{"formula": "La2ScAlO6", "sg": "Fm-3m", "xc": "DFT-PBE", "remark": "doubtful", "hole mass (harmonic mean over directions) [m_e]": 1.013}